DFT results

We ran HSE06 hybrid DFT on an O vacancy with added H and OH near the interface of HfO2/SiO2 on Si(001) (0.1 Å into amorphous SiO<sub>2</sub> from interface 1, the upper Si(001) face against SiO<sub>2</sub>) (remark: one site in one model; a lower structure may be missing; not checked against measurements) and found that its binding energy (positive if bound) relative to a free H atom and a free OH radical (charge 0 before and after) is 5.93 eV, its binding energy (positive if bound) relative to a free H atom and a free OH radical (Fermi level at the VBM of Si) is 5.93 eV, its binding energy (positive if bound) relative to a free H atom and a free OH radical (Fermi level at mid-gap of Si) is 5.93 eV and its binding energy (positive if bound) relative to a free H atom and a free OH radical (Fermi level at the CBM of Si) is 5.93 eV.
When a regular Si-Si bond with added H and OH near the interface of SiO2 on Si(001) (0.2 Å into the a-SiO<sub>2</sub> from interface 2) is calculated with HSE06 hybrid DFT (remark: one site in one model; a lower structure may be missing; its depth differs with its charge; not checked against measurements), the binding energy (positive if bound) relative to a free H atom and a free OH radical (charge 0 before and after) is 5.30 eV, the binding energy (positive if bound) relative to a free H atom and a free OH radical (Fermi level at the VBM of Si) is 5.30 eV, the binding energy (positive if bound) relative to a free H atom and a free OH radical (Fermi level at mid-gap of Si) is 5.30 eV and the binding energy (positive if bound) relative to a free H atom and a free OH radical (Fermi level at the CBM of Si) is 5.30 eV.